Relaxed structures from a DFT study of Bi at the Σ13 (431)[-111] symmetric tilt grain boundary in fcc Cu

They can include metastable forms and reference structures, such as a clean host or a free molecule. Learned potentials proposed many of the starting structures, and made any amorphous part.

A periodic cell (1 Bi and 203 Cu atoms), relaxed in r2SCAN with the first 30 atoms held:
204
Lattice="8.2576 5.2632 0 -2.0644 10.5264 0 0 0 24.3957" pbc="T T T"
Cu -0.011 1.46 0
Cu 4.099 2.841 0
Cu 1.796 4.2 0
Cu 4.048 5.269 0
Cu 2.053 6.723 0
Cu -0.03 8.105 0
Cu 6.164 8.105 0
Cu 3.86 9.463 0
Cu -0.081 10.531 0
Cu 6.112 10.532 0
Cu 4.118 11.986 0
Cu 5.925 14.727 0
Cu 0.014 5.767 1.167
Cu 6.208 5.767 1.167
Cu 2.079 11.029 1.167
Cu 2.089 2.034 1.319
Cu 4.154 7.297 1.319
Cu 6.218 12.56 1.319
Cu -0.046 3.351 1.593
Cu 2.018 8.614 1.593
Cu 4.084 13.877 1.593
Cu -0.046 3.351 22.803
Cu 2.018 8.614 22.803
Cu 4.084 13.877 22.803
Cu 2.089 2.034 23.076
Cu 4.154 7.297 23.076
Cu 6.218 12.56 23.076
Cu 0.014 5.767 23.229
Cu 6.208 5.767 23.229
Cu 2.079 11.029 23.229
Cu 4.131 4.702 2.205
Cu 0.002 9.968 2.206
Cu 6.197 9.966 2.208
Cu 0.053 0.906 2.383
Cu 2.116 6.163 2.385
Cu 4.181 11.423 2.381
Cu 0.014 7.603 2.743
Cu 6.208 7.603 2.745
Cu 2.078 12.865 2.739
Cu 2.034 3.761 3.061
Cu 4.098 9.02 3.06
Cu 6.162 14.291 3.052
Cu 0.021 5.152 3.507
Cu 6.213 5.152 3.502
Cu 2.084 10.411 3.501
Cu 2.087 1.342 3.788
Cu 4.152 6.6 3.791
Cu 6.216 11.866 3.788
Cu 0.005 2.736 4.126
Cu 2.069 7.991 4.121
Cu 4.133 13.258 4.109
Cu 4.12 4.133 4.548
Cu -0.007 9.403 4.546
Cu 6.187 9.4 4.554
Cu 0.019 0.314 4.842
Cu 4.146 10.831 4.841
Cu 2.083 5.569 4.851
Cu 0.017 6.989 5.196
Cu 6.211 6.988 5.196
Cu 2.08 12.249 5.187
Cu 4.126 8.396 5.548
Cu 6.191 13.67 5.532
Cu 2.06 3.138 5.553
Cu 0.006 4.547 5.924
Cu 6.197 4.545 5.903
Cu 2.071 9.804 5.908
Cu 4.14 5.972 6.242
Cu 6.204 11.246 6.238
Cu 0.013 11.25 6.239
Cu 0.018 2.133 6.61
Cu 2.082 7.382 6.604
Cu 4.142 12.653 6.577
Cu 4.118 3.531 6.96
Cu 0.003 8.807 6.95
Cu 6.195 8.803 6.965
Cu 2.061 4.951 7.319
Cu 4.131 10.216 7.301
Cu 6.196 15.494 7.292
Cu 0.024 6.388 7.615
Cu 6.222 6.385 7.609
Cu 2.085 11.648 7.601
Cu 2.068 2.525 8.041
Cu 4.146 7.777 8.015
Cu 6.203 13.068 7.99
Cu 2.068 9.177 8.349
Cu 4.113 14.461 8.323
Cu -0.008 3.928 8.381
Cu 4.126 5.363 8.661
Cu -0.011 10.637 8.656
Cu 6.192 10.642 8.659
Cu 4.158 12.044 9.048
Cu 0.052 1.511 9.111
Cu 2.12 6.764 9.107
Cu 4.104 2.914 9.423
Cu 0.021 8.197 9.384
Cu 6.2 8.175 9.406
Cu 4.103 9.587 9.747
Cu 6.141 14.895 9.735
Cu 2.018 4.342 9.782
Cu 2.05 11.042 9.94
Cu 0.033 5.828 9.977
Cu 6.206 5.826 9.968
Cu 4.181 7.176 10.539
Cu 6.3 12.494 10.462
Cu 2.118 1.895 10.625
Cu 4.088 13.906 10.745
Cu 2.019 8.531 10.849
Cu -0.011 3.23 10.872
Cu 4.072 4.794 11.02
Cu -0.114 9.997 11.007
Cu 6.245 9.975 10.999
Cu 0.218 1.062 12.172
Cu 2.04 3.852 12.197
Cu 0.085 5.283 12.205
Cu 6.191 5.3 12.204
Cu 2.343 6.39 12.176
Cu 0.006 7.706 12.188
Cu 6.221 7.702 12.187
Cu 4.073 8.941 12.197
Cu 1.872 10.579 12.2
Bi 4.344 11.617 12.192
Cu 2.01 13.066 12.191
Cu 6.137 14.347 12.198
Cu 4.065 4.787 13.377
Cu -0.118 9.988 13.388
Cu 6.24 9.966 13.4
Cu -0.017 3.214 13.516
Cu 2.015 8.519 13.539
Cu 4.084 13.898 13.652
Cu 2.113 1.885 13.757
Cu 4.176 7.168 13.846
Cu 6.3 12.489 13.928
Cu 0.026 5.821 14.429
Cu 6.196 5.819 14.438
Cu 2.044 11.036 14.457
Cu 2.009 4.333 14.613
Cu 4.097 9.578 14.646
Cu 6.136 14.888 14.661
Cu 4.098 2.908 14.97
Cu 0.019 8.191 15.011
Cu 6.194 8.168 14.99
Cu 0.046 1.504 15.282
Cu 2.115 6.758 15.287
Cu 4.153 12.036 15.344
Cu 4.116 5.356 15.733
Cu -0.016 10.633 15.738
Cu 6.185 10.636 15.738
Cu -0.016 3.92 16.016
Cu 2.064 9.171 16.045
Cu 4.106 14.453 16.074
Cu 2.063 2.518 16.352
Cu 4.14 7.771 16.378
Cu 6.198 13.061 16.402
Cu 0.018 6.382 16.785
Cu 6.215 6.38 16.79
Cu 2.081 11.642 16.793
Cu 2.053 4.945 17.076
Cu 4.126 10.21 17.093
Cu 6.19 15.488 17.103
Cu 4.112 3.526 17.435
Cu -0.002 8.803 17.445
Cu 6.189 8.798 17.434
Cu 0.014 2.127 17.785
Cu 2.077 7.378 17.791
Cu 4.14 12.647 17.816
Cu 4.135 5.968 18.152
Cu 0.01 11.245 18.156
Cu 6.2 11.242 18.158
Cu 0.001 4.541 18.474
Cu 6.193 4.54 18.494
Cu 2.068 9.8 18.488
Cu 2.055 3.133 18.844
Cu 4.123 8.391 18.847
Cu 6.188 13.664 18.863
Cu 0.014 6.985 19.201
Cu 6.208 6.983 19.199
Cu 2.078 12.244 19.207
Cu 2.079 5.566 19.544
Cu 0.018 0.31 19.553
Cu 4.146 10.827 19.554
Cu 4.116 4.131 19.848
Cu -0.008 9.4 19.85
Cu 6.185 9.396 19.844
Cu 0.003 2.73 20.272
Cu 2.067 7.988 20.275
Cu 4.132 13.253 20.285
Cu 2.086 1.336 20.607
Cu 4.15 6.595 20.603
Cu 6.214 11.861 20.609
Cu 0.018 5.148 20.889
Cu 6.212 5.149 20.894
Cu 2.083 10.408 20.895
Cu 2.031 3.759 21.335
Cu 4.097 9.018 21.336
Cu 6.16 14.288 21.342
Cu 6.207 7.599 21.649
Cu 0.012 7.601 21.652
Cu 2.076 12.863 21.655
Cu 0.052 0.901 22.014
Cu 2.116 6.161 22.012
Cu 4.181 11.42 22.016
Cu 4.13 4.701 22.19
Cu 0.001 9.964 22.191
Cu 6.195 9.96 22.19

A periodic cell (1 Bi and 203 Cu atoms), relaxed in r2SCAN with the first 30 atoms held:
204
Lattice="8.2576 5.2632 0 -2.0644 10.5264 0 0 0 24.3957" pbc="T T T"
Cu -0.011 1.46 0
Cu 4.099 2.841 0
Cu 1.796 4.2 0
Cu 4.048 5.269 0
Cu 2.053 6.723 0
Cu -0.03 8.105 0
Cu 6.164 8.105 0
Cu 3.86 9.463 0
Cu -0.081 10.531 0
Cu 6.112 10.532 0
Cu 4.118 11.986 0
Cu 5.925 14.727 0
Cu 0.014 5.767 1.167
Cu 6.208 5.767 1.167
Cu 2.079 11.029 1.167
Cu 2.089 2.034 1.319
Cu 4.154 7.297 1.319
Cu 6.218 12.56 1.319
Cu -0.046 3.351 1.593
Cu 2.018 8.614 1.593
Cu 4.084 13.877 1.593
Cu -0.046 3.351 22.803
Cu 2.018 8.614 22.803
Cu 4.084 13.877 22.803
Cu 2.089 2.034 23.076
Cu 4.154 7.297 23.076
Cu 6.218 12.56 23.076
Cu 0.014 5.767 23.229
Cu 6.208 5.767 23.229
Cu 2.079 11.029 23.229
Cu 4.122 4.68 2.2
Cu -0.007 9.939 2.198
Cu 6.186 9.938 2.2
Cu 0.051 0.872 2.373
Cu 2.115 6.143 2.379
Cu 4.179 11.402 2.38
Cu 0.012 7.58 2.743
Cu 6.204 7.579 2.744
Cu 2.078 12.845 2.746
Cu 2.03 3.736 3.061
Cu 4.093 8.998 3.074
Cu 6.155 14.256 3.065
Cu 0.012 5.115 3.495
Cu 6.203 5.117 3.499
Cu 2.077 10.385 3.503
Cu 4.144 6.569 3.789
Cu 0.018 11.829 3.784
Cu 6.208 11.825 3.786
Cu 0 2.689 4.106
Cu 2.064 7.958 4.122
Cu 4.129 13.216 4.122
Cu 4.115 4.097 4.548
Cu -0.015 9.357 4.54
Cu 6.177 9.355 4.549
Cu 0.007 0.258 4.836
Cu 2.075 5.527 4.843
Cu 4.138 10.792 4.857
Cu 0.009 6.933 5.18
Cu 6.199 6.941 5.188
Cu 2.077 12.208 5.194
Cu 2.058 3.089 5.536
Cu 6.18 13.605 5.545
Cu 4.118 8.351 5.561
Cu -0.004 4.479 5.899
Cu 6.187 4.483 5.91
Cu 2.064 9.752 5.913
Cu 4.129 5.923 6.241
Cu 0.001 11.184 6.232
Cu 6.193 11.182 6.24
Cu 0.007 2.066 6.57
Cu 2.076 7.32 6.598
Cu 4.143 12.589 6.62
Cu -0.013 8.726 6.93
Cu 4.122 3.481 6.963
Cu 6.176 8.739 6.968
Cu 2.055 4.888 7.306
Cu 4.115 10.157 7.33
Cu 6.172 15.409 7.293
Cu 0.017 6.3 7.574
Cu 6.189 6.32 7.589
Cu 2.081 11.589 7.598
Cu 2.068 2.46 7.99
Cu 4.13 7.706 8.041
Cu 6.196 12.971 8.032
Cu -0.026 3.843 8.346
Cu 2.047 9.082 8.346
Cu 4.117 14.366 8.369
Cu -0.03 10.516 8.63
Cu 4.105 5.295 8.674
Cu 6.171 10.569 8.663
Cu -0.035 1.452 9.011
Cu 2.117 6.693 9.115
Cu 4.202 11.965 9.173
Cu 0.013 8.047 9.335
Cu 4.149 2.846 9.413
Cu 6.149 8.121 9.443
Cu 2.004 4.313 9.763
Cu 4.07 9.501 9.77
Cu 6.145 14.79 9.753
Cu -0.018 5.719 9.912
Cu 6.177 5.728 9.924
Cu 2.108 10.934 9.894
Cu 4.195 7.096 10.688
Cu 6.319 12.442 10.695
Cu -0.17 3.3 10.888
Cu 2.069 8.399 10.899
Cu 4.109 13.737 10.905
Bi 1.98 1.725 10.953
Cu 4.072 4.688 11.034
Cu 0.015 9.67 11.01
Cu 6.087 10.036 11.021
Cu 6.156 5.313 12.161
Cu -0.021 5.366 12.157
Cu 4.118 9.094 12.204
Cu 2.167 10.555 12.154
Cu 6.17 14.398 12.217
Cu 2.031 4.016 12.29
Cu 6.194 7.745 12.311
Cu 4.392 11.645 12.345
Cu 2.294 6.418 12.432
Cu 0.036 7.723 12.432
Cu 2.168 13.032 12.44
Cu -0.007 1.042 12.899
Cu 4.104 4.864 13.404
Cu -0.005 10.125 13.367
Cu 6.161 10.101 13.372
Cu -0.028 3.401 13.599
Cu 2.057 8.622 13.581
Cu 4.151 13.879 13.589
Cu 2.102 2.042 13.944
Cu 4.184 7.267 13.868
Cu 6.248 12.509 13.856
Cu 0.037 5.893 14.403
Cu 6.216 5.89 14.414
Cu 2.087 11.171 14.39
Cu 4.098 9.707 14.614
Cu 6.185 14.951 14.65
Cu 2.048 4.456 14.685
Cu 4.147 3.015 15.008
Cu 0.008 8.269 14.993
Cu 6.194 8.266 14.992
Cu 2.115 6.856 15.305
Cu 4.179 12.105 15.295
Cu 0.037 1.598 15.364
Cu 0.008 10.714 15.736
Cu 6.202 10.702 15.729
Cu 4.144 5.457 15.755
Cu 6.201 4.001 16.047
Cu 2.066 9.276 16.032
Cu 0.001 4.009 16.056
Cu 2.082 2.608 16.412
Cu 4.142 7.87 16.375
Cu 6.207 13.119 16.374
Cu 0.029 6.45 16.776
Cu 6.218 6.45 16.791
Cu 2.093 11.717 16.773
Cu 2.076 5.032 17.113
Cu 4.137 10.286 17.083
Cu 6.2 15.541 17.107
Cu 4.136 3.603 17.445
Cu 0.004 8.862 17.432
Cu 6.196 8.859 17.438
Cu 0.02 2.183 17.819
Cu 2.086 7.453 17.792
Cu 4.15 12.707 17.793
Cu 4.147 6.043 18.167
Cu 0.018 11.298 18.159
Cu 6.212 11.296 18.151
Cu 0.012 4.599 18.488
Cu 6.204 4.595 18.487
Cu 2.077 9.864 18.475
Cu 2.067 3.19 18.869
Cu 4.13 8.454 18.852
Cu 6.194 13.707 18.854
Cu 0.023 7.032 19.196
Cu 6.215 7.031 19.209
Cu 2.087 12.296 19.199
Cu 4.154 10.876 19.547
Cu 0.025 0.345 19.558
Cu 2.09 5.618 19.558
Cu 4.127 4.178 19.85
Cu 0 9.437 19.843
Cu 6.192 9.44 19.846
Cu 0.008 2.767 20.286
Cu 2.073 8.033 20.273
Cu 4.136 13.293 20.276
Cu 2.092 1.371 20.605
Cu 4.156 6.638 20.608
Cu 6.221 11.896 20.602
Cu 0.026 5.184 20.89
Cu 6.22 5.18 20.892
Cu 2.092 10.445 20.886
Cu 4.1 9.05 21.347
Cu 6.165 14.309 21.347
Cu 2.036 3.788 21.355
Cu 0.015 7.622 21.655
Cu 6.207 7.624 21.661
Cu 2.078 12.887 21.657
Cu 0.054 0.917 22.013
Cu 2.118 6.187 22.011
Cu 4.182 11.448 22.008
Cu 4.14 4.727 22.186
Cu 0.012 9.987 22.183
Cu 6.204 9.99 22.184

A periodic cell (1 Bi and 204 Cu atoms), relaxed in r2SCAN with the first 30 atoms held:
205
Lattice="8.2576 5.2632 0 -2.0644 10.5264 0 0 0 24.3957" pbc="T T T"
Cu -0.011 1.46 0
Cu 4.099 2.841 0
Cu 1.796 4.2 0
Cu 4.048 5.269 0
Cu 2.053 6.723 0
Cu -0.03 8.105 0
Cu 6.164 8.105 0
Cu 3.86 9.463 0
Cu -0.081 10.531 0
Cu 6.112 10.532 0
Cu 4.118 11.986 0
Cu 5.925 14.727 0
Cu 0.014 5.767 1.167
Cu 6.208 5.767 1.167
Cu 2.079 11.029 1.167
Cu 2.089 2.034 1.319
Cu 4.154 7.297 1.319
Cu 6.218 12.56 1.319
Cu -0.046 3.351 1.593
Cu 2.018 8.614 1.593
Cu 4.084 13.877 1.593
Cu -0.046 3.351 22.803
Cu 2.018 8.614 22.803
Cu 4.084 13.877 22.803
Cu 2.089 2.034 23.076
Cu 4.154 7.297 23.076
Cu 6.218 12.56 23.076
Cu 0.014 5.767 23.229
Cu 6.208 5.767 23.229
Cu 2.079 11.029 23.229
Cu 4.14 4.729 2.201
Cu 0.014 9.99 2.208
Cu 6.205 9.987 2.207
Cu 0.057 0.917 2.367
Cu 2.119 6.193 2.381
Cu 4.184 11.441 2.376
Cu 0.016 7.626 2.735
Cu 6.207 7.623 2.721
Cu 2.079 12.889 2.722
Cu 2.039 3.798 3.025
Cu 4.101 9.047 3.041
Cu 6.168 14.31 3.029
Cu 0.029 5.192 3.5
Cu 6.22 5.176 3.486
Cu 2.092 10.447 3.5
Cu 2.094 1.381 3.775
Cu 4.157 6.638 3.777
Cu 6.223 11.892 3.781
Cu 0.012 2.779 4.076
Cu 2.075 8.037 4.116
Cu 4.138 13.286 4.093
Cu 4.131 4.178 4.528
Cu 0.004 9.446 4.543
Cu 6.196 9.432 4.541
Cu 0.028 0.35 4.798
Cu 2.093 5.625 4.829
Cu 4.158 10.867 4.826
Cu 0.028 7.041 5.191
Cu 6.214 7.03 5.158
Cu 2.089 12.297 5.172
Cu 2.075 3.207 5.506
Cu 4.137 8.446 5.534
Cu 6.201 13.707 5.501
Cu 0.019 4.615 5.894
Cu 6.206 4.588 5.869
Cu 2.083 9.867 5.904
Cu 4.146 6.036 6.216
Cu 0.022 11.316 6.213
Cu 6.218 11.286 6.223
Cu 0.024 2.207 6.5
Cu 2.095 7.458 6.596
Cu 4.154 12.697 6.553
Cu 4.141 3.6 6.925
Cu 0.018 8.877 6.947
Cu 6.208 8.854 6.952
Cu 6.207 15.545 7.213
Cu 2.081 5.043 7.282
Cu 4.149 10.275 7.282
Cu 6.208 6.439 7.552
Cu 0.042 6.466 7.613
Cu 2.099 11.719 7.596
Cu 6.223 13.111 7.946
Cu 2.098 2.636 7.963
Cu 4.156 7.856 8.016
Cu 0.019 4.043 8.314
Cu 6.198 3.988 8.286
Cu 2.085 9.277 8.345
Cu 4.129 5.437 8.634
Cu 0.02 10.739 8.629
Cu 6.217 10.703 8.653
Cu 0.032 1.635 8.853
Cu 4.182 12.118 9.017
Cu 2.13 6.858 9.094
Cu 4.151 3.01 9.372
Cu 0.037 8.288 9.38
Cu 6.222 8.256 9.394
Cu 6.192 14.932 9.61
Cu 2.053 4.465 9.75
Cu 4.139 9.687 9.742
Cu 6.185 5.853 9.909
Cu 0.043 5.919 10.001
Cu 2.103 11.161 9.985
Cu 2.14 2.043 10.45
Cu 6.247 12.561 10.433
Cu 4.211 7.245 10.545
Cu 0.027 3.428 10.744
Cu 2.111 8.628 10.803
Cu 4.115 13.93 10.771
Cu 4.091 4.827 11.009
Cu -0.001 10.146 10.992
Cu 6.205 10.122 11.029
Cu 0.001 1.057 11.107
Cu 4.141 11.572 11.488
Cu 0.126 7.777 11.929
Cu 2.339 6.381 12.011
Cu 6.306 7.737 11.967
Cu 2.075 13.006 12.052
Cu 6.182 14.541 12.063
Cu 2.062 3.832 12.186
Cu 0.112 5.303 12.247
Cu 6.128 5.382 12.218
Cu 4.141 9.129 12.177
Cu 2.057 10.572 12.244
Cu -0.001 0.837 13.338
Cu 4.034 4.742 13.377
Cu 6.228 9.669 13.398
Cu -0.004 9.911 13.39
Bi 6.149 12.253 13.425
Cu 2.074 8.452 13.487
Cu 3.985 13.813 13.49
Cu 0.067 3.207 13.576
Cu 4.284 7.151 13.678
Cu 2.211 1.858 13.772
Cu 0.073 5.66 14.517
Cu 6.172 5.654 14.526
Cu 2.092 10.979 14.484
Cu 4.11 9.498 14.646
Cu 2.049 4.243 14.659
Cu 6.178 14.726 14.769
Cu 4.141 2.854 14.986
Cu 0.061 8.083 15.017
Cu 6.237 8.015 15.058
Cu 2.171 6.697 15.235
Cu 4.14 11.965 15.386
Cu 0.044 1.457 15.553
Cu -0.003 10.566 15.74
Cu 4.122 5.288 15.755
Cu 6.189 10.49 15.773
Cu 2.077 9.099 16.035
Cu 0.012 3.841 16.108
Cu 4.125 14.337 16.102
Cu 2.107 2.462 16.404
Cu 4.158 7.694 16.37
Cu 6.223 12.936 16.461
Cu 0.042 6.311 16.819
Cu 2.089 11.579 16.815
Cu 6.21 6.275 16.866
Cu 2.076 4.9 17.099
Cu 4.13 10.132 17.106
Cu 6.199 15.382 17.174
Cu 0.014 8.741 17.444
Cu 4.134 3.472 17.461
Cu 6.199 8.704 17.477
Cu 2.098 7.327 17.786
Cu 4.154 12.568 17.849
Cu 0.026 2.069 17.9
Cu 4.139 5.913 18.18
Cu 0.016 11.188 18.169
Cu 6.212 11.154 18.184
Cu 0.016 4.489 18.519
Cu 6.199 4.46 18.535
Cu 2.075 9.744 18.492
Cu 2.072 3.095 18.871
Cu 4.13 8.337 18.859
Cu 6.201 13.591 18.896
Cu 0.028 6.942 19.211
Cu 6.209 6.922 19.246
Cu 2.084 12.197 19.22
Cu 0.023 0.253 19.594
Cu 2.086 5.534 19.559
Cu 4.149 10.772 19.573
Cu 4.122 4.088 19.869
Cu 6.19 9.34 19.871
Cu 0 9.359 19.854
Cu 0.01 2.693 20.32
Cu 2.074 7.954 20.282
Cu 4.138 13.201 20.31
Cu 4.151 6.561 20.624
Cu 0.025 11.831 20.618
Cu 6.221 11.813 20.626
Cu 0.021 5.123 20.906
Cu 6.209 5.105 20.918
Cu 2.082 10.378 20.901
Cu 2.035 3.74 21.341
Cu 4.095 8.991 21.34
Cu 6.166 14.255 21.351
Cu 0.018 7.582 21.654
Cu 6.208 7.574 21.668
Cu 2.08 12.84 21.661
Cu 0.057 0.868 22.036
Cu 2.118 6.141 22.026
Cu 4.184 11.388 22.034
Cu 4.122 4.673 22.206
Cu 0 9.94 22.198
Cu 6.191 9.929 22.206

A periodic cell (1 Bi and 204 Cu atoms), relaxed in r2SCAN with the first 30 atoms held:
205
Lattice="8.2576 5.2632 0 -2.0644 10.5264 0 0 0 24.3957" pbc="T T T"
Cu -0.011 1.46 0
Cu 4.099 2.841 0
Cu 1.796 4.2 0
Cu 4.048 5.269 0
Cu 2.053 6.723 0
Cu -0.03 8.105 0
Cu 6.164 8.105 0
Cu 3.86 9.463 0
Cu -0.081 10.531 0
Cu 6.112 10.532 0
Cu 4.118 11.986 0
Cu 5.925 14.727 0
Cu 0.014 5.767 1.167
Cu 6.208 5.767 1.167
Cu 2.079 11.029 1.167
Cu 2.089 2.034 1.319
Cu 4.154 7.297 1.319
Cu 6.218 12.56 1.319
Cu -0.046 3.351 1.593
Cu 2.018 8.614 1.593
Cu 4.084 13.877 1.593
Cu -0.046 3.351 22.803
Cu 2.018 8.614 22.803
Cu 4.084 13.877 22.803
Cu 2.089 2.034 23.076
Cu 4.154 7.297 23.076
Cu 6.218 12.56 23.076
Cu 0.014 5.767 23.229
Cu 6.208 5.767 23.229
Cu 2.079 11.029 23.229
Cu 4.133 4.702 2.193
Cu 0.006 9.958 2.202
Cu 6.199 9.965 2.201
Cu 0.056 0.886 2.362
Cu 2.12 6.167 2.372
Cu 4.183 11.422 2.378
Cu 0.018 7.6 2.739
Cu 6.208 7.603 2.721
Cu 2.082 12.865 2.733
Cu 2.038 3.769 3.028
Cu 6.166 14.276 3.048
Cu 4.103 9.025 3.052
Cu 6.215 5.142 3.484
Cu 0.027 5.154 3.492
Cu 2.089 10.412 3.5
Cu 2.093 1.335 3.769
Cu 4.156 6.606 3.77
Cu 6.223 11.854 3.782
Cu 0.012 2.733 4.068
Cu 2.078 7.998 4.112
Cu 4.14 13.246 4.106
Cu 4.13 4.138 4.519
Cu 0.002 9.393 4.543
Cu 6.198 9.392 4.539
Cu 0.025 0.296 4.802
Cu 2.094 5.578 4.817
Cu 4.158 10.826 4.843
Cu 0.029 6.985 5.186
Cu 6.213 6.983 5.151
Cu 2.09 12.245 5.18
Cu 2.076 3.147 5.486
Cu 4.141 8.402 5.543
Cu 6.2 13.641 5.526
Cu 0.02 4.549 5.882
Cu 6.207 4.529 5.873
Cu 2.085 9.805 5.91
Cu 4.148 5.985 6.204
Cu 0.02 11.242 6.209
Cu 6.219 11.224 6.234
Cu 0.024 2.139 6.489
Cu 2.098 7.39 6.583
Cu 4.16 12.63 6.586
Cu 4.149 3.54 6.905
Cu 0.013 8.795 6.95
Cu 6.21 8.792 6.951
Cu 6.202 15.459 7.227
Cu 2.084 4.962 7.256
Cu 4.15 10.214 7.32
Cu 6.209 6.375 7.541
Cu 0.044 6.382 7.596
Cu 2.104 11.642 7.599
Cu 2.099 2.554 7.919
Cu 4.162 7.791 8.021
Cu 6.227 13.012 7.999
Cu 0.015 3.953 8.308
Cu 2.08 9.175 8.347
Cu 4.151 14.425 8.301
Cu 4.136 5.366 8.609
Cu -0.002 10.635 8.621
Cu 6.213 10.621 8.668
Cu 0.019 1.551 8.84
Cu 2.136 6.754 9.053
Cu 4.206 12.021 9.117
Cu 4.168 2.943 9.322
Cu 0.037 8.175 9.398
Cu 6.214 8.169 9.406
Cu 2.048 4.374 9.719
Cu 6.214 14.808 9.653
Cu 4.103 9.61 9.796
Cu 6.185 5.761 9.887
Cu 2.073 11.029 9.942
Cu 0.049 5.821 9.958
Cu 2.061 1.963 10.335
Cu 4.223 7.175 10.546
Cu 6.317 12.453 10.611
Cu -0.002 3.347 10.773
Cu 2.073 8.431 10.807
Cu 4.219 13.842 10.796
Cu 4.077 4.828 10.986
Cu 0.027 10.032 11.003
Cu 6.189 10.018 11.012
Cu -0.006 0.937 11.085
Cu 1.954 3.888 12.199
Cu 6.162 5.334 12.2
Cu 0.005 5.353 12.204
Cu 2.349 6.351 12.167
Cu 6.347 7.725 12.19
Cu 0.071 7.764 12.183
Cu 4.221 8.979 12.194
Cu 2.247 10.302 12.207
Cu 4.552 11.549 12.174
Bi 2.06 12.855 12.198
Cu 6.224 14.422 12.196
Cu -0.014 0.928 13.317
Cu 4.066 4.827 13.409
Cu 0.023 10.021 13.395
Cu 6.178 10.014 13.382
Cu -0.009 3.341 13.621
Cu 2.064 8.411 13.577
Cu 4.218 13.837 13.598
Cu 4.217 7.171 13.836
Cu 6.314 12.446 13.767
Cu 2.054 1.96 14.056
Cu 0.036 5.812 14.447
Cu 6.176 5.757 14.511
Cu 2.06 11.029 14.461
Cu 4.089 9.605 14.593
Cu 2.039 4.368 14.678
Cu 6.208 14.798 14.742
Cu 0.031 8.167 14.998
Cu 6.205 8.165 14.987
Cu 4.161 2.942 15.074
Cu 2.129 6.748 15.341
Cu 4.199 12.017 15.277
Cu 0.012 1.548 15.558
Cu 6.201 10.615 15.727
Cu 4.128 5.364 15.786
Cu -0.011 10.631 15.775
Cu 2.07 9.17 16.046
Cu 0.007 3.947 16.091
Cu 4.145 14.421 16.095
Cu 4.154 7.788 16.37
Cu 6.22 13.006 16.396
Cu 2.094 2.55 16.475
Cu 0.037 6.377 16.803
Cu 2.098 11.641 16.798
Cu 6.203 6.37 16.854
Cu 2.077 4.959 17.139
Cu 4.14 10.209 17.074
Cu 6.195 15.454 17.168
Cu 0.006 8.792 17.445
Cu 6.202 8.787 17.445
Cu 4.145 3.538 17.49
Cu 2.093 7.388 17.809
Cu 4.156 12.627 17.81
Cu 0.019 2.135 17.907
Cu 4.143 5.983 18.192
Cu 0.015 11.239 18.187
Cu 6.214 11.219 18.162
Cu 0.015 4.544 18.516
Cu 6.202 4.525 18.524
Cu 2.079 9.802 18.485
Cu 2.073 3.144 18.909
Cu 4.135 8.4 18.852
Cu 6.196 13.637 18.872
Cu 0.024 6.982 19.21
Cu 6.21 6.98 19.243
Cu 2.089 12.242 19.216
Cu 0.023 0.293 19.593
Cu 2.09 5.576 19.578
Cu 4.154 10.823 19.553
Cu 4.128 4.136 19.877
Cu -0.001 9.391 19.854
Cu 6.194 9.389 19.857
Cu 0.01 2.729 20.327
Cu 2.076 7.995 20.283
Cu 4.138 13.243 20.292
Cu 2.092 1.333 20.627
Cu 4.155 6.603 20.625
Cu 6.22 11.85 20.614
Cu 6.214 5.14 20.912
Cu 0.024 5.152 20.904
Cu 2.089 10.41 20.896
Cu 4.101 9.022 21.341
Cu 6.165 14.275 21.347
Cu 2.036 3.769 21.369
Cu 0.016 7.598 21.657
Cu 6.207 7.6 21.672
Cu 2.081 12.864 21.663
Cu 0.055 0.885 22.033
Cu 2.119 6.168 22.024
Cu 4.183 11.417 22.02
Cu 4.133 4.702 22.202
Cu 0.005 9.956 22.195
Cu 6.197 9.96 22.196
